WC predicts that a (10-10)-oriented film of Cd2MgS3 (roughly 10 Å in thickness, a {211} face of the cubic parent, outermost cadmium substituted with mercury) has a computed bandgap of 0.48 eV.

HISS predicts that a (110)-oriented ordered Ta0.5Nb0.5W surface [Fm-3m] (11.3 Å thin film) has a computed bandgap of 0.00 eV.

AM05 predicts that a two-dimensional (2D) nanosheet of Pt3S2Te4 has a computed bandgap of 0.51 eV.

r2SCAN predicts that a (0001)-oriented delta-O12Y4Zr3 surface (8.8 Å thin film) has a computed bandgap of 4.98 eV.

MGGAC predicts that a (11-20)-oriented Al2PtSr surface [R-3m] (6.5 Å thin film) has a computed bandgap of 0.00 eV.

HSEsol predicts that Co2Fe8Si [C2/m] has a computed bandgap of 0.00 eV.

HSE06 gives a (100)-oriented CoO4V surface [C2/m] (5.5 Å thin film) a computed bandgap of 3.32 eV.

r2SCAN+SOC gives the (11-20) surface of SrCuAs [P63/mmc] (6.3 Å film) a computed bandgap of 0.45 eV.

rev-vdW-DF2 predicts that a (11-20)-oriented CHf2Sb surface [R-3m] (8.5 Å thin film) has a computed bandgap of 0.00 eV.

r2SCAN+SOC predicts that a (100)-oriented In3TiZr4 surface [I4/mmm] (10.8 Å thin film) has a computed bandgap of 0.00 eV.

HSE06 gives La3Sn2Zn2 [Immm] a computed bandgap of 0.00 eV.

HSE06 predicts that a (100)-oriented Au2IrZn5 surface [I4/mmm] (4.0 Å thin film) has a computed bandgap of 0.00 eV.